{"compound": "O-deficient site (V_O) with 2 H added, close to the a-HfO₂/a-Al₂O₃ interface", "system": "0.1 Å into the amorphous Al2O3 from interface 1", "method": "TASK", "remark": "one site in one model; the passivant doesn't stay bonded at the defect; includes a wider rearrangement of the stack; the same calculation in HSE06 missed its lab check", "thermodynamic transition level ε(+4/+2) relative to the valence band maximum of amorphous HfO₂ [eV]": 2.49}
{"compound": "substitutional nitrogen (N_O) near the interface in an amorphous HfO₂-on-InGaZn₄O₇ stack, both layers amorphous", "system": "5.5 Å into the amorphous HfO2 from interface 2, at a site bonded to 4 Hf", "method": "hybrid DFT (HSE06)", "remark": "one site in one model; one charge is only metastable; includes a wider rearrangement of the stack; not converged with the cell's size; this method missed its lab check", "thermodynamic transition level ε(+2/+1) relative to the valence band maximum of amorphous HfO₂ [eV]": 2.37, "(+2/+1) charge transition level below the CBM of amorphous HfO₂ [eV]": 3.18, "thermodynamic transition level ε(+1/0) relative to the valence band maximum of amorphous InGaZn₄O₇ [eV]": 2.77, "(+1/0) charge transition level below the CBM of amorphous InGaZn₄O₇ [eV]": -0.29, "thermodynamic transition level ε(+1/0) relative to the valence band maximum of amorphous HfO₂ [eV]": 2.63, "(+1/0) charge transition level below the CBM of amorphous HfO₂ [eV]": 2.93}
{"compound": "substitutional carbon (C_Hf) near the interface in an amorphous HfO₂-on-SiO₂ stack, both layers amorphous", "system": "0.1 Å into the amorphous SiO2 from interface 2, at a site bonded to 7 O", "method": "DFT (r2SCAN)", "remark": "one site in one model; a metastable level in HSE06; includes a wider rearrangement of the stack; involves a charge at which the stack's own anions bond to each other; not converged with the cell's size; its depth differs with its charge; the same calculation in HSE06 missed its lab check", "thermodynamic transition level ε(+2/+1) relative to the valence band maximum of amorphous HfO₂ [eV]": 0.40}